Calculated properties

Task: estimate the r2SCAN result for a threefold-coordinated Si with two C and one O neighbours near the SiO2/3C-SiC(001) interface (0.8 Å into the 3C-SiC from interface 1, total charge +1, reaction: Si-H + H on an anion → bare Si + H2) (remark: one path at one site in one model; the same calculation in HSE06 missed its lab check).
Answer: energy of the initial state relative to the neutral dangling bond alone, H2 in the gas and a hole at the valence edge of 3C-SiC -1.34 eV and energy of the final state relative to the neutral dangling bond alone, H2 in the gas and a hole at the valence edge of 3C-SiC -1.29 eV